compound, space group, case, experiment, functional, remark, maximum zone-center phonon frequency (no LO-TO splitting) [cm^-1]
zinc-blende AlP, F-43m, +1% uniaxial strain along [111], "unstrained AlP (F-43m): zone-centre TO phonon = 13.2 THz, or 440.3 cm⁻¹", PBEsol, without LO-TO splitting, 433